DFT results

Compound  System  Functional  Cu 2p3/2 binding energy (referenced to the Fermi level, calibrated to one measured line) [eV]  Cu 2p3/2 relative binding energy (substrate line set to zero) [eV]  Cu 2p3/2 XPS shift due to initial-state effects, measured from the substrate's own peak [eV]  Cu 2p3/2 XPS shift due to final-state effects, measured from the substrate's own peak [eV]
adsorbate-free Cu (111) facet  surface Cu atom (bonded to 9 Cu, and to N of the adsorbate; 0.1 Å above the adsorbate-free surface's top heavy atom) beside intact adsorbed NH3, adsorption density 1.14 nm⁻²  r2SCAN ΔSCF on r2SCAN+rVV10 geometries  932.52  -0.28  -0.19  -0.09